DFT results

Q: What does ωB97X-D3(BJ) give for the gas-phase abstraction Ti(N(CH3)2)2Cl2 + CH3 → Ti(N(CH3)2)2Cl + CH3Cl?
A: The Ti-Cl distance (reacting bond in the first reactant) is 2.23 Å, the Ti-Cl Mayer bond order (reacting bond in the first reactant) is 1.03 and the Hirshfeld charge on the Ti in the first reactant is 0.45 e.

Q: What does rev-vdW-DF2 give for a bilayer of ZrSSe (Se-Zr-S from the bottom) on HfSe2 in AbC AcB stacking (sites lettered from the bottom, anions in capitals, strained to a common lattice) (remark: not checked against measurements; sensitive to the choice of valence shells)?
A: The interlayer spacing between the facing atomic planes is 3.091 Å.

Task: estimate the r²SCAN on HSE06 geometries result for a W dopant on a Ti site in tetragonal SrTiO3 (charge +1, spin 1/2, about C1 symmetry, nucleus: O with 1 Ti at 1.96 Å, 1 W at 1.97 Å and 2 Sr at 2.72 to 2.81 Å, 1.97 Å from the atom with the most spin) (remark: some of the distortion may be the host's own).
Answer: quadrupole coupling eQVzz/h of ¹⁷O -1.33 MHz and net spin on the atom (in its Voronoi cell) 0.018 electrons

Q: What does ωB97M-V//ωB97X-D3(BJ) give for the gas-phase ion-pair formation e⁻ + BMe2(OPh) → BMe(OPh)⁺ + CH3⁻ + e⁻ (remark: not checked against measurements)?
A: The thermochemical threshold energy at 0 K is 10.04 eV.

Q: What does HSE06 give for a Re dopant on a Si site in quartz (SiO2) [P3221] (charge 0, spin 1/2, about C2 symmetry, nucleus: O with 1 Si at 1.63 Å and 1 Re at 1.86 Å, 1.86 Å from the atom with the most spin, mean of 2 alike)?
A: The isotropic ¹⁷O hyperfine coupling a is 0.60 MHz, the axial ¹⁷O hyperfine coupling b (A∥ = a + 2b) is -8.97 MHz, the quadrupole coupling eQVzz/h of ¹⁷O is -3.83 MHz, the field-gradient asymmetry η is 0.59, the net spin on the atom (in its Voronoi cell) is 0.053 electrons and the net p spin on the atom (in its PAW sphere) is 0.026 electrons.

Q: What does optB88-vdW//rev-vdW-DF2 give for Al(C2H5)3 adsorbed on Al-terminated RuAl(100) precovered with 1.9 chd per nm² (1.61 nm² cell, chd: 1,3-cyclohexadiene) (remark: the same calculation in rev-vdW-DF2 missed its lab check on clean surfaces)?
A: The adsorption energy (negative if bound) is -1.78 eV.

Task: estimate the r²SCAN ΔSCF on r²SCAN+rVV10 geometries result for a Cl atom (bonded to 3 Ag of the surface) of the adsorbed product of the step MoCl5 → MoCl4* + Cl* on clean Ag(111) surface (coverage = 0.87/nm2) (remark: not checked against measurements; may be in another magnetic state; the product may have lower forms).
Answer: core-level Cl 2p3/2 binding-energy shift (relative to Cl bonded to H in gaseous HCl, after adding the adsorbate-free surface's work function) -6.90 eV, initial-state part of the Cl 2p3/2 shift (relative to Cl bonded to H in gaseous HCl, after adding the adsorbate-free surface's work function) -0.94 eV and final-state (screening) part of the Cl 2p3/2 shift (relative to Cl bonded to H in gaseous HCl, after adding the adsorbate-free surface's work function) -5.96 eV

Task: estimate the HSE06 result for a native O interstitial paired with a Ti dopant on a Hf site in m-HfO2 (charge +1, spin 1/2, about C1 symmetry, nucleus: O with 1 O at 1.36 Å, 1 Ti at 2.10 Å and 2 Hf at 2.35 to 2.37 Å, 1.36 Å from the atom with the most spin).
Answer: isotropic ¹⁷O hyperfine coupling a -23.6 MHz, axial ¹⁷O hyperfine coupling b (A∥ = a + 2b) -39.2 MHz, quadrupole coupling eQVzz/h of ¹⁷O -15.1 MHz, field-gradient asymmetry η 0.27, net spin on the atom (in its Voronoi cell) 0.199 electrons and net s spin on the atom (in its PAW sphere) 0.004 electrons

Task: estimate the optB86b-vdW on r²SCAN geometries result for Ag diffusion via vacancies in TiSi2 [Cmcm] (substituting for Si, with an Si vacancy partner, cell setting a < c < b) (remark: not checked against measurements).
Answer: solute-vacancy binding energy (positive if they attract) -0.16 eV

Task: estimate the r2SCAN result for F diffusion along the coincidence interface of Rh(111) with bcc Ta(110) (6:5 surface cells in registry, relative rotation 19.5°, tantalum strained by -0.4% and -2.4%) (remark: this method missed its lab check; an idealized interface; metastable, as the host can rebuild around the defect; the defect probably lies lower away from the interface).
Answer: segregation energy from its most stable site in bulk Rh (negative if bound) -1.47 eV

Q: What does optB88-vdW//rev-vdW-DF2 give for scission of surface-bound Al(CH3)3 into surface-bound Al(CH3)2 and CH3 on Ru(0001) predosed with Cl to 5.9 atoms/nm² (A = 1.02 nm²) (remark: the same calculation in rev-vdW-DF2 missed its lab check on clean surfaces' barriers)?
A: The activation barrier from the adsorbed reactant is 0.12 eV and the energy of the transition state relative to the gas-phase reactant is -1.15 eV.

Q: What does ωB97M-V/SMD//B3LYP-D4 with no outer waters give for the displacement of 3 H2O from [Zn(H2O)6]²⁺(aq) by C5H7NO4²⁻(aq) to form [Zn(C5H7NO4)(H2O)3](aq) (ligand, in any protonation state: L-glutamate) (remark: this method missed its lab check; the method's mean absolute error on like measurements is 9.3 log units)?
A: The log10 of the binding constant at 25 °C is 16.4 and the standard Gibbs energy of reaction at 25 °C is -93.8 kJ/mol.

Task: estimate the r²SCAN + transition-state theory with a kT/h prefactor result for a normal Al–O bond near the Al2O3/In0.5Ga0.5As interface on the As-terminated (001) face (1.7 Å into the amorphous Al2O3 from interface 1, the upper As-terminated (001) face of In0.5Ga0.5As against Al2O3, total charge 0, reaction: Al-O + H2 → Al-H + H-O) (remark: one path at one site in one model; may include a change elsewhere in the stack; not checked against measurements).
Answer: log10 of the zero-point-corrected forward rate per second (at 125 °C) 0.9, log10 of the zero-point-corrected forward rate per second (at 400 °C) 6.0, log10 of the zero-point-corrected reverse rate per second (at 125 °C) -4.9 and log10 of the zero-point-corrected reverse rate per second (at 400 °C) 2.6

Q: What does r²SCAN+rVV10 give for a gain peak (mostly the Ge-H stretch of GeH bonded to Ge and two Si) in the infrared difference spectrum (after less before, reacting groups only, field normal to the surface, 20 cm-1 line width) of the step BH3(g) → BH2* + H* (at two bonded surface atoms (bare Ge and bare Ge)) on otherwise H-covered Si(110) (1.3 nm² cell) (remark: the product may have lower forms)?
A: The harmonic wavenumber is 2062 cm-1.

Q: What does r²SCAN-D4//ωB97X-D3(BJ) give for an intermediate minimum on the potential energy surface for the gas-phase ligand exchange TaH2Br3 + AlH3 → TaH3Br2 + AlH2Br (spin multiplicity 1, containing both the breaking and the forming bonds) (remark: not checked against measurements)?
A: The enthalpy at 298 K relative to the separated reactants is -129.3 kJ/mol.

Q: What does PBEsol give for Mn substituting for Cu at the coincidence interface of Al-terminated θ-CuAl2(001) with Ti(0001) (one solute atom per 1.08 nm², matched at 3:15 surface cells, rotated by 15°, Ti strained by 0.1% and -3.6%) (remark: the same calculation in r2SCAN missed its lab check; an idealized interface, with no sites tried inside the Ti; the partner has distorted; the interface was relaxed in a higher electronic state; the conductor would break within itself first; the fracture surfaces are metastable)?
A: The Rice-Wang change in the work of separation per solute atom (negative if embrittling) (solute on the Ti fracture surface) is 1.71 eV.